r²SCAN gives Ca₂YPt₄Ga₃ [P4̄m2] an electrons per atom (filled shells, Y 4d) of 2.2, a band centre from the Fermi level (filled shells, Y 4d) of -2.96 eV, an electrons per atom (filled shells, Pt 5d) of 9.1, a band centre from the Fermi level (filled shells, Pt 5d) of -3.63 eV, an electrons per atom (filled shells, Ga 4s) of 1.3 and a band centre from the Fermi level (filled shells, Ga 4s) of -6.88 eV.
r²SCAN predicts that Ti₂Co₂PdAl₅ [P4/mbm] has a shear modulus of 59.0 GPa, a Young's modulus of 156 GPa, a Poisson ratio of 0.33, a density of 5.31 g/cm³, a hydrostatic bulk modulus of 149 GPa and a universal anisotropy index of 3.8.
r²SCAN+rVV10 predicts that Rb₃YSb₂Se₆ [C2/m] has a computed least direct gap of 1.68 eV and a computed band gap with spin-orbit coupling of 1.60 eV.
r²SCAN+rVV10 predicts that Ba5Ga4Te4S7 [Imm2] has a hole mass (along c) of 0.51 m_e, a hole mass (along a) of 1.8 m_e and a hole mass (along b) of 30 m_e.